Calculated properties

single indium vacancy near the interface of fully strained In0.5Ga0.5As on (001)-oriented InP, 2.2 Å inside the In0.5Ga0.5As layer from interface no. 1, 4-fold As coordination by HSE06 hybrid DFT (remark: one site in one model; a metastable level; a broken-symmetry spin state; this method missed its lab check) -> transition level above valence band of In0.5Ga0.5As (-1/-2) 0.35 eV, transition level below conduction band of In0.5Ga0.5As (-1/-2) 0.16 eV, transition level above valence band of InP (-1/-2) 0.81 eV, transition level below conduction band of InP (-1/-2) 0.51 eV
a-SiO2 (4.1 OH/nm²), etch step (*O)SiF3 + HF(g) + iPrOH(g) → *OH + CH3(CH(CH3)(OH))(g) + SiF4(g) (HF breaking the last Si-O back bond, with iPrOH as the proton's relay; once the site has reacted with 2 HF), four-coordinate Si site, Si-F = 1.56/1.57/1.57 Å and Si-O = 1.60 Å in the initial state, 1.60 Å bond dissociates, 1.45 nm² periodic cell by rev-vdW-DF2//r²SCAN+rVV10 (remark: r2SCAN+rVV10 missed its lab check on barriers; one patch of a glass that a learned potential made; one site of one small amorphous model; the products lie above the transition state; the saddle covers only part of the step; the surface is metastable, as it has a lower form) -> activation barrier (from the adsorbed state) 0.30 eV, transition-state energy (relative to the separated reactants) -1.02 eV, overall barrier (largest rise from any state to a later one, desorption included) 1.08 eV